Calculated properties

Crystal; Case; Functional; Remark; Hf 4f7/2 BE shift from the substrate signal [eV]
fluorinated monoclinic HfO2(-111), with 18.3 F per nm²; "surface Hf atom (bonded to 4 F and 4 O; 2.2 Å below the adsorbate-free surface's top heavy atom) beside intact adsorbed H2S, coverage 0.76 per nm²"; HSE06 ΔSCF on r2SCAN+rVV10 geometries; "its lab check passed, but had no case like this; the surface is metastable, as it has a lower form; a bond of the surface opens; less sure for a transition metal in a compound"; 1.03